Computed values

We ran r2SCAN+rVV10 on Cu(C4H4N2)(SCN) in P21 and found that its shear modulus is 8.4 GPa, its Young's modulus is 22.0 GPa, its Poisson ratio is 0.32, its density is 2.14 g/cm³, its hydrostatic bulk modulus is 18.6 GPa and its universal anisotropy index is 3.0. We ran r²SCAN on Sc5Ir6In in No. 71 and found that its absorption of a small sphere in water (400 to 700 nm) is 20 μm²/μm³ and its absorption of a small sphere in water (700 to 1350 nm) is 4.3 μm²/μm³.